Calculated properties

Calculations on antisite boron on the nitrogen sublattice (B_N) in h-BN (at the measured lattice, charge -1, spin 1/2, about C3v symmetry, nucleus: B with 3 B at 1.57 Å, part of the defect and with the most spin) with HSE06 yield an e²qQ/h for ¹¹B of 4.54 MHz, a nuclear quadrupole coupling asymmetry η of 0.00, a spin density integrated over the atom's Voronoi cell of 0.435 electrons, a PAW-sphere s spin population of the atom of 0.013 electrons and a p-projected spin magnetization within the atom's PAW sphere of 0.195 electrons.